First-principles data

With HSE06, we obtain for Ca₂SeF₂ (P-3m1) (remark: doubtful) a hole effective mass mh* harmonically averaged over directions of 0.831 m₀. With optPBE-vdW, we obtain for CS₂ (P4₂/mnm) (remark: doubtful) a hole effective mass mh* harmonically averaged over directions of 1.028 m₀.